Simulation summary

DFT (PBEsol) predicts that the N interstitial at the CoSi2(111)/3C-SiC(111) coincidence interface with both sides Si-terminated (one impurity atom per 1.10 nm², near-coincidence match of 9:13 surface cells, in-plane rotation 13.9°, misfit accommodated by straining SiC 1.5% and 1.5%) (remark: the same calculation in r2SCAN missed its lab check; an idealized interface, with no sites tried inside the SiC) has a Rice-Wang strengthening energy per solute atom (positive = strengthening, negative = embrittling), solute remaining on the CoSi2 surface of 0.36 eV.
LAK with a full core hole on r2SCAN geometries gives an O atom (neighbours Zn at 1.99 Å (which has 4 O), In at 2.03 Å (4 O), In at 2.09 Å (6 O)) in melt-quenched amorphous InGaZnO4 (quench rate 270 K/ps) (quenched, defect-free, sample ID 7, 1 eV broadening applied, energy calibrant: measured ZnO peak) (remark: not checked against measurements; a learned potential made the glass) an O K-edge XAS peak cross-section (1st of 3 peaks) of 0.73 Mb, an O K-edge XAS peak cross-section (peak 2 of 3) of 0.96 Mb and an O K-edge XAS peak height (absolute cross section, 3rd of 3 peaks) of 0.72 Mb.
harmonic transition-state theory on rev-vdW-DF2 predicts that the reaction Ru(CH2CHCHCH2)(PhEt)* → Ru(CH2CHCHCH2)* + PhEt* on Ru(10-15) precovered with 5.9 NH per nm² (1.69 nm² cell, PhEt: ethylbenzene) (remark: this method missed its lab check on clean surfaces' barriers; the layer rearranges into a higher form than its reference, and a lower one may exist; the barrier may be far too high, as the path may not begin at the reactant's lowest pose; the search may have missed a lower arrangement of the layer; may be too fast, as any rise to the separated fragments isn't counted) has a base-10 logarithm of the forward reaction rate constant in s⁻¹ at 200 °C of 2.9, a base-10 logarithm of the forward reaction rate constant in s⁻¹ at 300 °C of 4.7 and a base-10 logarithm of the forward reaction rate constant in s⁻¹ at 400 °C of 6.0.
r2SCAN meta-GGA gives an O atom (bonded to 1 Ga and 3 Zn; 3.25 Å from the defect) at an O vacancy holding one H (charge +1; as H on metal; the missing O was bonded to 4 Zn; nearest metals Zn at 1.8 Å, Zn at 1.9 Å, Zn at 2.6 Å, Zn at 2.7 Å and Zn at 3.1 Å) in amorphous ternary oxide containing gallium and zinc in a mole ratio of 1 to 5 (remark: not checked against measurements; a learned potential made the glass; without the cell's charged background, about 0.2 eV higher per unit of positive charge; with the core hole its sign may differ) a ΔEB(O 1s, initial state) with respect to the pristine-film O average of 0.63 eV and a change in the atom's initial-state O 1s binding energy on introducing the defect of -0.01 eV.
HSE06 ΔSCF gives an O atom (bonded to 1 Si at 1.62 Å and 1 Hf at 2.11 Å with an angle of 100°; 4.8 Å from the defect's centre; 0.8 Å into the amorphous SiO2 from the interface) at an O vacancy with 2 La in place of Hf and Zr beside it (charge -2; 0.8 Å into the orthorhombic Hf0.5Zr0.5O2 from the interface) in a stack of o-Hf0.5Zr0.5O2(100) on a-SiO2 (remark: atoms' shifts narrowly missed their lab check; one small model of the interface; the alloy is an ordered stand-in) a ΔEB(O 1s) relative to the same atom in the defect-free system of -0.03 eV.
r2SCAN meta-GGA predicts that silicon substituted for iridium at the coincidence interface of IrAl(110) and oxygen-terminated alpha-quartz SiO2(0001) (optimal segregation site, A = 1.27 nm² per solute, coincidence lattice of 10:6 surface meshes, azimuthal rotation 0°, SiO2 strained by 1.4% and -0.6%) (remark: an idealized interface, with no sites tried inside the SiO2; the partner has distorted; the host has moments that may be an artifact) has a distance from the Si solute to the nearest Ir atom of 2.50 angstrom, a distance from the Si solute to the nearest Al atom of 2.94 angstrom, a Q_Bader(Si solute) of 0.84 e and a V_Vor(Si solute) of 16.9 Å3.
r2SCAN+rVV10 predicts that a surface Hf atom (bonded to 6 O, and to I of the adsorbate; 1.8 Å below the adsorbate-free surface's top heavy atom; one of 2 alike) beside reacted SiI4 (split into I3Si (on Hf and O) and I (on Hf)) on hydroxyl-covered monoclinic HfO2(-111) with OH densities of 2.3 nm⁻² (terminal) and 2.3 nm⁻² (bridging) (surface coverage 0.76 nm⁻²) (remark: other products may be lower) has a smallest bond length d(Hf–O) of 2.07 angstrom, a maximum bond distance r_max(Hf–O) of 2.29 angstrom and a distance from surface Hf to the bonded I atom of the adsorbate of 3.07 angstrom.
transition-state theory on r2SCAN+rVV10 gives the reaction O-SiH3* + H2O2 → O-SiH2(OH)* + H2O (oxidant's insertion; following O-H* + SiH3(NiPr2) → O-SiH3* + HNiPr2; the grafted Si is bonded to one O of the surface) on silanol-terminated SiO2(101) in the α-cristobalite structure, αOH = 4.9 OH/nm² (single silanols only) (1.63 nm² supercell) (remark: not checked against measurements) a log10(k/s⁻¹) from the adsorbed state at 300 °C of 6.2 and a log10(k/s⁻¹) from the adsorbed state at 400 °C of 7.0.
rev-vdW-DF2 predicts that the reaction Ir(CH2CHCH2)* → Ir(CH2CHCH)* + H* on Si-terminated IrSi(011) (axes b < a < c) precovered with 15.3 Si per nm² (1.57 nm² cell) (remark: this method missed its lab check on clean surfaces' barriers; the surface itself rearranges; the layer is metastable; it binds differently on the clean surface) has a difference in gas-referenced transition-state energy between the covered and clean surfaces (covered − clean) of -1.04 eV.
PBEsol on HSE06 geometries gives a Rh_i center in GaN (charge 0, spin 1/2, about C1 symmetry, nucleus: Ga with 4 N at 1.89 to 2.12 Å and 1 Rh at 2.30 Å, 2.3 Å from the atom with the most spin) a CQ(⁶⁹Ga) of 41.3 MHz and a local spin population from Voronoi analysis of 0.005 electrons.
HSE06 hybrid DFT gives F on O's site next to a vacancy of O in hexagonal La2O3 (space group P-3m1) (charge -3, spin 1, on the O site with 6 La at a mean 2.73 Å and the O site with 4 La at a mean 2.39 Å, about C1 symmetry, nucleus: La with 6 O at 2.41 to 3.16 Å, 3.75 Å from the atom with the most spin) (remark: hardly checked against measurements for such a metal; the ground state is unsure; the orbital term is left out, and may be large; the isotropic part lacks core polarization) an eigenvalue of the ¹³⁹La hyperfine interaction tensor with the smallest absolute value of 32.0 MHz, a middle eigenvalue of the ¹³⁹La hyperfine interaction tensor (ordered by absolute value) of 42.9 MHz and a largest-magnitude principal value of the ¹³⁹La hyperfine tensor of 54.2 MHz.
RPBE//rev-vdW-DF2 predicts that AlI3 on Al/Ir-terminated IrAl(110) in the presence of preadsorbed iridium (15.6 × 10¹⁴ atoms/cm²) (supercell area of 1.02 nm²) (remark: the same calculation in rev-vdW-DF2 missed its lab check on clean surfaces; a bond is so stretched that an adsorbate may be little more than its pieces; an adsorbed state may be short-lived; it may split as it lands) has an adsorption energy E_ads (negative = bound) of -1.90 eV.